Calculated properties

crystal; system; method; remark; core-level C 1s binding-energy shift (relative to C bonded to 3 H and C in gaseous SiH2(NEt2)2) [eV]
(101) surface of α-cristobalite SiO₂ with a single-silanol density of 4.9 nm⁻²; "C atom (in C2H8NSi; bonded to 3 H and C) of the adsorbed product of the step O-SiH2(NEt2)* → O-SiH2(NHEt)* + CH2=CH2 (earlier: SiH2(NEt2)2 binds at O-H and loses NEt2 as HNEt2), at a coverage of 0.61/nm²"; HSE06 ΔSCF on r2SCAN+rVV10 geometries; "not checked against measurements; the product may have lower forms"; 0.29